## TiSi2 (space group #63), freestanding 4.28-nm-thick (010)-oriented thin film, 31-atomic-layer slab, Si-terminated on both sides, unrelaxed spacing of 1.99 Å to the subsurface Ti layer, T = 300 K, transport along [100], projected onto atomic spheres
r2SCAN results
layer-resolved ballistic conductance fraction (layer 31 from the top, Si plane): 6.2 %

## Pt2Si (space group #139), freestanding 0.33-nm-thick (101)-oriented thin film, 3-atomic-layer slab, Pt-terminated on both sides, unrelaxed spacing of 0.82 Å to the subsurface Si layer, T = 300 K, transport along [010], projected onto atomic spheres
r2SCAN results
layer-resolved ballistic conductance fraction (layer 1 from the top, Pt plane): 43.3 %
layer-resolved ballistic conductance fraction (layer 2 from the top, Si plane): 13.3 %